{"compound": "Hf4InC2S", "space_group": "P-6m2, hexagonal", "method": "r²SCAN", "first-neighbor distance r(Hf–C) [Å]": 2.28, "first-neighbor distance r(Hf–S) [Å]": 2.65, "first-neighbor distance r(Hf–In) [Å]": 3.13}
{"compound": "SnAs2Po4", "space_group": "R-3m", "method": "r²SCAN+rVV10", "first-neighbor distance r(As–Po) [Å]": 2.94, "first-neighbor distance r(Sn–Po) [Å]": 3.18}
{"compound": "Ba3AlP3", "space_group": "Pnma", "method": "r²SCAN+rVV10", "first-neighbor distance r(Al–P) [Å]": 2.38, "first-neighbor distance r(Ba–P) [Å]": 3.12}
{"compound": "ζ-MnZn13", "method": "r²SCAN", "NN Zn–Zn separation [Å]": 2.55, "first-neighbor distance r(Mn–Zn) [Å]": 2.75}